Simulation summary

hydroxylated α-Al2O3(1-102), with 4.1 terminal OH and 4.1 bridging OH per nm², etch step *Al + *OH + HI(g) → *Al-I + H2O(g) (HI turning OH into H2O), 1.22 nm² cell
functional: r2SCAN+rVV10
remark: not checked against measurements; no saddle was found
activation energy relative to the start of the reaction path: 0.00 eV

pristine AlN(10-10) surface, reaction N2H4 → NHNH2* + H* (dissociative adsorption), 0.93 nm² slab cell
functional: ωB97M-V//r2SCAN+rVV10
remark: r2SCAN+rVV10 missed its lab check on barriers
E_a from the adsorbed state: 0.14 eV
E_TS relative to separated reactants: -2.43 eV
reverse barrier: 0.86 eV